Simulation summary

compound	symmetry	method	formation enthalpy [eV/atom]
CaNi2Al	P63/mmc	r2SCAN	-0.4
Ga2La4O9 cuspidine	-	r2SCAN	-3.2